DFT results

At the transition-state theory on optB88-vdW//r2SCAN+rVV10 level, the reaction C3H8N* + H2O → NMe3 + OH* at a full inhibitor layer of trimethylamine (bound by NMe3 → C3H8N* + ½ H2; 3.2 per nm²) on bare Ru(0001) (1.57 nm² cell, gas at 10 Pa) (remark: r2SCAN+rVV10 missed its lab check on layers' densities and losses) shows a log10 of the backward rate constant (s⁻¹) at 250 °C of 4.6, an Arrhenius desorption energy E_des of the gaseous product, T = 250 °C of 0.76 eV, a log10 of the rate coefficient for desorption of the gaseous product in s⁻¹ at 250 °C of 10.1 and a log10 of the reaction probability at 250 °C of -7.0.
At the transition-state theory on r2SCAN+rVV10 level, the reaction O-H* + Hf(OiPr)4 → O-Hf(OiPr)3* + iPrOH (Hf(OiPr)4 = tetraisopropoxohafnium) at a full inhibitor layer of bis(dimethylamino)dimethylsilane (bound by SiMe2(NMe2)2 + H* → SiC4H12N* + C2H7N; 1.7 per nm²) on amorphous HfO2 surface bearing 6.7 OH groups per nm² (in-plane cell area 1.19 nm², pressure of the gas 10 Pa) (remark: not checked against measurements; a surface atom is drawn up, over an unknown barrier; from a constrained structure, not a true saddle; one patch of a glass that a learned potential made; the top may be a constrained point on the way into the layer; with estimated vibrations) shows a log10 of the backward rate constant (s⁻¹) at 250 °C of 8.8 and a log10 of the reaction probability at 250 °C of -12.4.